amorphous oxide of In and Zn in the atomic ratio 1:1, O atom (neighbours Zn at 1.99 Å (which has 4 O), In at 2.22 Å (5 O), In at 2.24 Å (6 O), In at 2.24 Å (6 O); 2.52 Å from the defect) with the most spin in its sphere at interstitial H (charge 0; as H on metal; nearest metals Zn at 1.7 Å, Zn at 1.8 Å, In at 2.4 Å, Zn at 3.2 Å and In at 3.3 Å) by r2SCAN (remark: a learned potential made the glass; the structure isn't a minimum in HSE06; this form is never the stable one in HSE06) -> spin-up minus spin-down s-electron count in the atomic PAW sphere 0.004 electrons, p component of the local spin magnetization in the PAW sphere 0.140 electrons
O-Ru(PhEt)(Et-chd·H)* on a-Al2O3 (7.2 OH per nm²), formed by reaction of Ru(PhEt)(Et-chd) with O-H*, reaction Ru(PhEt)(Et-chd·H)* + H2 → RuH(PhEt)(Et-chd·H)* + H* (with that H on an atom that held the fragment), supercell area of 1.11 nm² by ωB97M-V//r2SCAN+rVV10 (remark: not checked against measurements; a lower path may exist; one patch of a glass that a learned potential made; the adsorbed and transition states count from slightly different forms of the surface; the reference surface relaxed to a lower form; the slab has a lower form; the surface rearranged as it relaxed) -> activation barrier relative to the adsorbed state 0.85 eV
low-density amorphous InGaZnO4 (5.24 g/cm³), O atom (bonded to 2 In and 1 Ga at 1.82 to 2.09 Å), melt-quench model no. 8, without defects by r2SCAN with semicore states (remark: such values missed their lab check; a learned potential made the glass) -> ¹⁷O quadrupolar coupling constant C_Q 5.75 MHz
In-Ga-Zn oxide (amorphous, 2:1:1 metal atomic ratio), O atom (of a hydroxyl; neighbours Zn at 2.11 Å (which has 4 O), In at 2.22 Å (4 O), In at 2.26 Å (7 O); H at 0.967 Å; 0.97 Å from the defect) at interstitial H (charge -1; as a hydroxyl; nearest metals Ga at 2.4 Å, In at 2.5 Å, In at 2.6 Å, Zn at 2.7 Å and In at 3.0 Å) by r2SCAN (remark: not checked against measurements; a learned potential made the glass; it may ionize in a larger cell; metals trap two of the electrons, and in HSE06 such forms are almost never as stable as charge +1; without the cell's charged background, about 0.2 eV higher per unit of positive charge; with the core hole its sign may differ) -> initial-state ΔBE(O 1s) vs. the O mean in the defect-free film 0.14 eV, defect-induced initial-state shift in the O 1s binding energy of the same atom 0.49 eV
pristine W(110), H2 adsorbed on a full inhibitor layer of acetylacetone (enol) (bound by Hacac → C5H7O2* + ½ H2; 2.7 per nm²), supercell area 1.48 nm², p_gas = 10 Pa by transition-state theory on optB88-vdW//r2SCAN+rVV10 (remark: r2SCAN+rVV10 missed its lab check on layers' densities and losses) -> base-10 logarithm of the equilibrium fractional coverage of the intact adsorbate at 250 °C, without reactions -7.3
pristine Si(001)(2×1), band of the Si-H stretch of SiH bonded to three Si (one mode per cell) at the reacting site after the step SnH4(g) → SnH3* + H* (at the two atoms of one dimer (bare Si and bare Si)), simulation cell of 2.4 nm² by PBEsol (remark: not checked against measurements; the product may have lower forms; rough, from few k-points) -> total in-plane IR intensity per cell (both components added) 11 km/mol
the reaction Ta((CH3)3CN)(N(CH3)2)3(g) + 4 SiH3Cl(g) → TaSi2(s) + CH3C(CH2)CH3(g) + 2 CH3NCH2(g) + 2 SiCl2(g) + 2 HCN(g) + 19/2 H2(g) by ωB97M-V with measured sublimation enthalpies and rev-vdW-DF2's formation energy of the solid (remark: this method missed its lab check) -> ΔH_rxn(298 K) 7.83 eV
MgO (magnesia), O vacancy (VO), charge +1, spin 1/2, about Oh symmetry, nucleus: Mg with 5 O at 2.01 to 2.09 Å, with the most spin, mean of 6 alike by HSE06 (remark: the isotropic part lacks core polarization) -> isotropic HFCC of magnesium-25 -10.3 MHz, axial component b of the ²⁵Mg hyperfine tensor (A∥ = A_iso + 2b) -1.35 MHz
pristine Mo(110), reaction [C2H5O]* + MoO2Cl2 → Cl* + [C2H5O]MoO2Cl* at a full inhibitor layer of ethanol (bound by EtOH → C2H5O* + ½ H2; 5.9 per nm²), supercell area 1.54 nm², p_gas = 10 Pa by transition-state theory on optB88-vdW//r2SCAN+rVV10 (remark: not checked against measurements; from a constrained structure, not a true saddle; the adsorbed precursor is ionized, so this holds only at about one per cell; the top may be a constrained point on the way into the layer; with estimated vibrations) -> log10[k(400 °C)/s⁻¹] for the adsorbed precursor state reacting 7.5
tetragonal (P42/nmc) Hf0.5Zr0.5O2 doped with 12.5 at.% Ti (cation basis), on a (001) polar-phase template at +2% epitaxial strain, in its own energetically favored orientation, one Hf14Zr14Ti4O64 quasirandom configuration by LDA (remark: the same calculation in r2SCAN+rVV10 missed its lab check; the tetragonal cell is distorted, and is tetragonal only on average) -> ⟨ε^S⟩, static relative permittivity 33.5, static relative permittivity perpendicular to the film plane, strain held fixed, 4-fold axis lying in the plane 39.6, ε_min^S (static, smallest principal value) 20.2, second-largest principal static permittivity at constant strain 39.5, greatest principal value of the static relative permittivity tensor at zero strain change 40.8
Te-doped 3C-SiC (F-43m) with 3.12% of the Si sites substituted (1.5×10²¹ cm⁻³), neutral impurities periodically arranged on sites of -43m symmetry, undoped crystal's r2SCAN cell dimensions, no spin-orbit interaction by TASK on r2SCAN geometries (remark: not checked against measurements) -> calculated energy gap of the pure host crystal 1.990 eV
cyclic adsorbate cyclo[CH2CH2CH2CH2CH2CH] on a Ru(10-11) slab by r2SCAN+rVV10//rev-vdW-DF2 (remark: the same calculation in rev-vdW-DF2 missed its lab check) -> E_f (vs. CH4(g), H2(g)) 3.72 eV